DFT results

amorphous SiO2 with 4.1 OH per nm², reaction O-H* + HfCl4 → O-HfCl3* + HCl at a full inhibitor layer of bis(dimethylamino)dimethylsilane (bound by SiMe2(NMe2)2 + H* → SiC4H12N* + C2H7N; 2.1 per nm²), less one molecule per cell,, 1.45 nm² cell by r²SCAN+rVV10 (remark: an unconfirmed saddle; one patch of a glass that a learned potential made; the reference layer relaxed to a lower form; the slab has a lower form) -> reacting H-Cl distance at the transition state 1.32 Å, reacting Hf-O distance at the transition state 2.01 Å, reacting O-H distance at the transition state (shortest of 3) 0.98 Å, reacting O-H distance at the transition state (longest of 3) 2.20 Å, reacting Hf-Cl distance at the transition state 2.78 Å